| crystal | space group | system | method | result |
|---|---|---|---|---|
| Ni3Sn | P63/mmc | - | PBEsol+SOC | electronic density of states near the Fermi level (within about 0.2 eV) 0.584 states/eV per atom |
| NbNi2 | Immm | +1.2% equibiaxial strain in (001) | LDA (VWN) | electronic density of states near the Fermi level (within about 0.2 eV) 0.737 states/eV per atom; mean Fermi speed 3.577 10⁵ m/s |
| MgZr2Rh3 | P4/mmm | at the lattice parameters of MgTi2Rh3 | OFR2 | electronic density of states near the Fermi level (within about 0.2 eV) 0.626 states/eV per atom |
| NbSi3CGe3 | R3m | - | r2SCAN meta-GGA | electronic density of states near the Fermi level (within about 0.2 eV) 0.390 states/eV per atom |